Task: estimate the HISS result for magnesium aluminium oxide (Cmcm, orthorhombic).
Answer: calculated largest energy gap near the Fermi level 8.698 eV and calculated highest occupied to lowest unoccupied eigenvalue gap 8.698 eV

Task: estimate the DFT-r2SCAN result for Pb₈Sn₂S₅Se₅ (P-1, triclinic).
Answer: calculated largest energy gap near the Fermi level 0.407 eV and calculated highest occupied to lowest unoccupied eigenvalue gap 0.407 eV